Calculated properties

Within r2SCAN+U, delafossite CuCoO2 (T = 600 K) is found to have a percentage ratio of third-order to harmonic forces under classical thermal sampling of 18, a percentage share of four-phonon interactions in the scattering of heat-conducting phonons of 17 and a Wigner coherence term as a percentage of total κ_L of 0.00.
Within r2SCAN and r2SCAN+rVV10, tellurite (tellurium(IV) oxide) is found to have a static k value of 17.1. Measurements on TeO2 (P41212) find a static permittivity of 23.4 (single crystal, 298 K).